## B3 aluminum arsenide, Ag_i
r2SCAN with HSE06 band edges results
remark: a lower state may be missing; such peaks were too low in GaN
PL peak position for radiative hole capture by the 0 charge state: 1.79 eV